We ran r2SCAN meta-GGA on ZrCu2P2 (I4/mmm) and found that its E_form is -0.53 eV atom⁻¹.

We ran RPA, on RPBE's structures on the (10-10) surface of IrAuSn2 (P-3m1) (sites: 2) and found that its ΔE_ads of CO at the RPA level is -0.94 eV.

When ScCsF4 (P-62m) is calculated with HSE06 hybrid DFT, the theoretical min. direct gap is 8.95 eV.

We ran r2SCAN meta-GGA on cementite-type triiron boride and found that its lowest energy change on exchanging the positions of two dissimilar atoms is 2.44 eV.